Sn₅Se₆ in C2/m, no. 12 / HISS / calculated band gap 0.0 eV
RbSrCl₂Br in P4/mbm, no. 127, (101)-oriented surface, 4.7 Å thick film / r²SCAN / calculated band gap 4.9 eV
Pb₂CdSe₂Te in Immm, no. 71, (010)-oriented surface, 9.1 Å thick film / HSE / calculated band gap 0.9 eV
Ti₆RhCu in I4/mmm, no. 139, (100)-oriented surface, 10.6 Å thick film / HSE / calculated band gap 0.0 eV
Ti6NO in P-31c, (10-10) surface, 8.9 Å film / DFT-LDA / calculated band gap 0.0 eV
Cs4F3Br in Pmmm / HSEsol / calculated band gap 5.6 eV
K₂MgGeS₄ in C2, no. 5, (100)-oriented surface, 10.6 Å thick film / WC / calculated band gap 2.4 eV
AgCu₄ in C2/m, no. 12, (001)-oriented surface, 12.4 Å thick film / MS1 / calculated band gap 0.0 eV
Sc₃PdO, slab cut parallel to the (100) plane, ~9 Å thick, indexed on the ordered crystal's axes, outermost Sc replaced by Bi / HSEsol+SOC / calculated band gap 0.0 eV
CaZnAsH in R-3m / HSE / calculated band gap 1.5 eV
CuInSn₂ in P4/mmm, no. 123, (110)-oriented surface, 4.5 Å thick film / HSE / calculated band gap 0.0 eV
Rb₂TiCl₄Br₂ in I4/mmm, no. 139, (100)-oriented surface, 3.6 Å thick film / HSE / calculated band gap 3.3 eV
Zr₃Ga₃Al, slab cut parallel to the (100) plane, ~10 Å thick, indexed on the ordered crystal's axes, outermost Al replaced by Ge / GGA-PBEsol / calculated band gap 0.0 eV
La₂Cu₂O₅ in Pbam, no. 55, (100)-oriented surface, 10.8 Å thick film / HSE / calculated band gap 0.0 eV
Ba₈CuGa₂ in C2/m, no. 12, (001)-oriented surface, 15.0 Å thick film / HSE / calculated band gap 0.0 eV
V₇Si in I4/mmm, no. 139, (100)-oriented surface, 10.5 Å thick film / HSE / calculated band gap 0.0 eV